First-principles data

- CaVP2O7 (P-1): r2SCAN+U electron effective mass for density of states calculations 0.54 m_0, conduction-band effective DOS at room temperature 1e+19 per cm³, energy offset of the next same-spin conduction band 0.27 eV, density-of-states mass md* for holes 22 m_0, VB effective density of states at room temperature 2.7e+21 per cm³, valence-band separation Ev1 − Ev2 within the VBM spin channel 0.00 eV
- Ga2SiO4F2 (Pnma): DFT (r2SCAN) electron effective mass for density of states calculations 0.41 m_0, conduction-band effective DOS at room temperature 6.5e+18 per cm³, splitting between the lowest and second-lowest conduction bands 1.93 eV, mh* 3.0 m_0, density-of-states mass md* for holes 3.4 m_0, VB effective density of states at room temperature 1.6e+20 per cm³
- KZn4As3 (R-3m): DFT (r2SCAN) electron effective mass for density of states calculations 0.18 m_0, conduction-band effective DOS at room temperature 1.9e+18 per cm³, splitting between the lowest and second-lowest conduction bands 0.81 eV, mh* 0.46 m_0, density-of-states mass md* for holes 0.97 m_0, VB effective density of states at room temperature 2.4e+19 per cm³
- KCuP2O6 (C2/c): DFT (r2SCAN) electron effective mass for density of states calculations 0.67 m_0, conduction-band effective DOS at room temperature 1.4e+19 per cm³, splitting between the lowest and second-lowest conduction bands 1.51 eV, density-of-states mass md* for holes 32 m_0, VB effective density of states at room temperature 4.6e+21 per cm³, energy separation between the two highest valence bands 0.00 eV
- LiSb3O4I2 (Amm2): DFT (r2SCAN) electron effective mass for density of states calculations 0.70 m_0, conduction-band effective DOS at room temperature 1.5e+19 per cm³, splitting between the lowest and second-lowest conduction bands 0.03 eV, mh* 0.83 m_0, density-of-states mass md* for holes 2.3 m_0, VB effective density of states at room temperature 8.6e+19 per cm³
- RbTl2AuO2 (Pnnm): r2SCAN+rVV10 electron effective mass for density of states calculations 0.68 m_0, conduction-band effective DOS at room temperature 1.4e+19 per cm³, splitting between the lowest and second-lowest conduction bands 0.48 eV, mh* 2.2 m_0, density-of-states mass md* for holes 3.6 m_0, VB effective density of states at room temperature 1.7e+20 per cm³
- (NH4)2ReI6 (P4/mnc): r2SCAN+rVV10 electron effective mass for density of states calculations 1.8 m_0, conduction-band effective DOS at room temperature 5.8e+19 per cm³, energy offset of the next same-spin conduction band 0.14 eV, mh* 3.9 m_0, density-of-states mass md* for holes 3.9 m_0, VB effective density of states at room temperature 1.9e+20 per cm³
- Rb2TiBr5Cl (I4mm): r2SCAN+rVV10 electron effective mass for density of states calculations 4.4 m_0, conduction-band effective DOS at room temperature 2.3e+20 per cm³, splitting between the lowest and second-lowest conduction bands 0.01 eV, mh* 1.4 m_0, density-of-states mass md* for holes 3.1 m_0, VB effective density of states at room temperature 1.3e+20 per cm³
- NaAgCdS2 (P3m1): DFT (r2SCAN) electron effective mass for density of states calculations 0.17 m_0, conduction-band effective DOS at room temperature 1.8e+18 per cm³, splitting between the lowest and second-lowest conduction bands 1.57 eV, mh* 0.67 m_0, density-of-states mass md* for holes 2.2 m_0, VB effective density of states at room temperature 8.3e+19 per cm³
- ScUS3 (Cmcm): DFT (r2SCAN) electron effective mass for density of states calculations 6.8 m_0, conduction-band effective DOS at room temperature 4.4e+20 per cm³, energy offset of the next same-spin conduction band 0.00 eV, mh* 1.3 m_0, density-of-states mass md* for holes 1.8 m_0, VB effective density of states at room temperature 6e+19 per cm³
- Na2BiAuCl6 (P1): r2SCAN+rVV10 electron effective mass for density of states calculations 1.7 m_0, conduction-band effective DOS at room temperature 5.4e+19 per cm³, splitting between the lowest and second-lowest conduction bands 0.31 eV, mh* 1.9 m_0, density-of-states mass md* for holes 5.5 m_0, VB effective density of states at room temperature 3.3e+20 per cm³
- C13H13F3N2O2 (P-1): r2SCAN+rVV10 electron effective mass for density of states calculations 18 m_0, conduction-band effective DOS at room temperature 1.9e+21 per cm³, splitting between the lowest and second-lowest conduction bands 0.00 eV, mh* 26 m_0, density-of-states mass md* for holes 14 m_0, VB effective density of states at room temperature 1.3e+21 per cm³
- C10H8Cl2N2OSV (P-1): r2SCAN+rVV10 electron effective mass for density of states calculations 7.8 m_0, conduction-band effective DOS at room temperature 5.5e+20 per cm³, energy offset of the next same-spin conduction band 0.21 eV, density-of-states mass md* for holes 20 m_0, VB effective density of states at room temperature 2.3e+21 per cm³, valence-band separation Ev1 − Ev2 within the VBM spin channel 1.18 eV
- SbAsF8 (P21/m): r2SCAN+rVV10 electron effective mass for density of states calculations 1.1 m_0, conduction-band effective DOS at room temperature 2.8e+19 per cm³, splitting between the lowest and second-lowest conduction bands 0.41 eV, mh* 3.4 m_0, density-of-states mass md* for holes 3.8 m_0, VB effective density of states at room temperature 1.9e+20 per cm³
- Fr2AgAmCl6 (Fm-3m): r2SCAN+rVV10 electron effective mass for density of states calculations 5.7 m_0, conduction-band effective DOS at room temperature 3.4e+20 per cm³, energy offset of the next same-spin conduction band 0.01 eV, mh* 3.2 m_0, density-of-states mass md* for holes 4.0 m_0, VB effective density of states at room temperature 2e+20 per cm³
- C11H10O5 (P21): r2SCAN+rVV10 electron effective mass for density of states calculations 11 m_0, conduction-band effective DOS at room temperature 9.7e+20 per cm³, splitting between the lowest and second-lowest conduction bands 0.00 eV, mh* 5.5 m_0, density-of-states mass md* for holes 7.6 m_0, VB effective density of states at room temperature 5.2e+20 per cm³
- CsCuF3 (I4/mcm): DFT (r2SCAN) electron effective mass for density of states calculations 5.0 m_0, conduction-band effective DOS at room temperature 2.8e+20 per cm³, energy offset of the next same-spin conduction band 0.03 eV, mh* 5.0 m_0, density-of-states mass md* for holes 5.4 m_0, VB effective density of states at room temperature 3.1e+20 per cm³
- Rb3Pb2Br5Cl2 (I4/mmm): r2SCAN+rVV10 electron effective mass for density of states calculations 1.0 m_0, conduction-band effective DOS at room temperature 2.6e+19 per cm³, splitting between the lowest and second-lowest conduction bands 0.00 eV, mh* 0.32 m_0, density-of-states mass md* for holes 0.73 m_0, VB effective density of states at room temperature 1.6e+19 per cm³
- K2MgGeSe4 (I-42m): r2SCAN+rVV10 electron effective mass for density of states calculations 0.57 m_0, conduction-band effective DOS at room temperature 1.1e+19 per cm³, splitting between the lowest and second-lowest conduction bands 2.08 eV, mh* 1.0 m_0, density-of-states mass md* for holes 3.6 m_0, VB effective density of states at room temperature 1.7e+20 per cm³
- Tl4PaSe4 (C2/m): r2SCAN+rVV10 electron effective mass for density of states calculations 3.3 m_0, conduction-band effective DOS at room temperature 1.5e+20 per cm³, energy offset of the next same-spin conduction band 0.06 eV, density-of-states mass md* for holes 16 m_0, VB effective density of states at room temperature 1.7e+21 per cm³, valence-band separation Ev1 − Ev2 within the VBM spin channel 1.04 eV
- SrCaMg30O32 (P4/mmm): DFT (r2SCAN) electron effective mass for density of states calculations 0.36 m_0, conduction-band effective DOS at room temperature 5.5e+18 per cm³, splitting between the lowest and second-lowest conduction bands 2.24 eV, mh* 2.7 m_0, density-of-states mass md* for holes 4.7 m_0, VB effective density of states at room temperature 2.5e+20 per cm³
- Cs2PbTeSe (P21/m): r2SCAN+rVV10 electron effective mass for density of states calculations 1.4 m_0, conduction-band effective DOS at room temperature 4.3e+19 per cm³, splitting between the lowest and second-lowest conduction bands 0.91 eV, mh* 1.1 m_0, density-of-states mass md* for holes 2.7 m_0, VB effective density of states at room temperature 1.1e+20 per cm³
- Cu2Mg3Si4O14 (C2/c): DFT (r2SCAN) electron effective mass for density of states calculations 5.4 m_0, conduction-band effective DOS at room temperature 3.1e+20 per cm³, splitting between the lowest and second-lowest conduction bands 0.17 eV, mh* 8.9 m_0, density-of-states mass md* for holes 11 m_0, VB effective density of states at room temperature 9.8e+20 per cm³
- AuInZrS3 (Cmcm): DFT (r2SCAN) electron effective mass for density of states calculations 0.98 m_0, conduction-band effective DOS at room temperature 2.4e+19 per cm³, splitting between the lowest and second-lowest conduction bands 0.00 eV, mh* 0.44 m_0, density-of-states mass md* for holes 0.77 m_0, VB effective density of states at room temperature 1.7e+19 per cm³
- RbLiCl2 (Cmcm): r2SCAN+rVV10 electron effective mass for density of states calculations 0.45 m_0, conduction-band effective DOS at room temperature 7.6e+18 per cm³, splitting between the lowest and second-lowest conduction bands 1.43 eV, mh* 1.8 m_0, density-of-states mass md* for holes 7.2 m_0, VB effective density of states at room temperature 4.9e+20 per cm³
- Sr(OH)Cl·2H2O (P4/nmm): r2SCAN+rVV10 electron effective mass for density of states calculations 0.46 m_0, conduction-band effective DOS at room temperature 8e+18 per cm³, splitting between the lowest and second-lowest conduction bands 0.63 eV, mh* 8.5 m_0, density-of-states mass md* for holes 11 m_0, VB effective density of states at room temperature 8.7e+20 per cm³
- Cs2CoPd2Se4 (Fmmm): r2SCAN+rVV10 electron effective mass for density of states calculations 2.2 m_0, conduction-band effective DOS at room temperature 7.9e+19 per cm³, energy offset of the next same-spin conduction band 0.03 eV, density-of-states mass md* for holes 14 m_0, VB effective density of states at room temperature 1.3e+21 per cm³, valence-band separation Ev1 − Ev2 within the VBM spin channel 0.07 eV
- NaPO3 (Pnma): DFT (r2SCAN) electron effective mass for density of states calculations 0.54 m_0, conduction-band effective DOS at room temperature 9.9e+18 per cm³, splitting between the lowest and second-lowest conduction bands 0.70 eV, mh* 25 m_0, density-of-states mass md* for holes 26 m_0, VB effective density of states at room temperature 3.3e+21 per cm³
- Mg2GaCrN4 (Pmn21): DFT (r2SCAN) electron effective mass for density of states calculations 4.4 m_0, conduction-band effective DOS at room temperature 2.3e+20 per cm³, energy offset of the next same-spin conduction band 0.00 eV, energy of the opposite-spin conduction band minimum above the CBM 0.91 eV, mh* 4.2 m_0, density-of-states mass md* for holes 5.6 m_0
- SrNiOS (P4/nmm): DFT (r2SCAN) electron effective mass for density of states calculations 3.5 m_0, conduction-band effective DOS at room temperature 1.6e+20 per cm³, energy offset of the next same-spin conduction band 0.48 eV, mh* 1.3 m_0, density-of-states mass md* for holes 2.0 m_0, VB effective density of states at room temperature 7.2e+19 per cm³
- CuScOSe (P2221): DFT (r2SCAN) electron effective mass for density of states calculations 2.5 m_0, conduction-band effective DOS at room temperature 9.8e+19 per cm³, splitting between the lowest and second-lowest conduction bands 0.00 eV, mh* 1.2 m_0, density-of-states mass md* for holes 2.2 m_0, VB effective density of states at room temperature 8.5e+19 per cm³
- Na2BaCaBr6 (R3): r2SCAN+rVV10 electron effective mass for density of states calculations 0.37 m_0, conduction-band effective DOS at room temperature 5.6e+18 per cm³, splitting between the lowest and second-lowest conduction bands 0.88 eV, mh* 6.1 m_0, density-of-states mass md* for holes 5.8 m_0, VB effective density of states at room temperature 3.5e+20 per cm³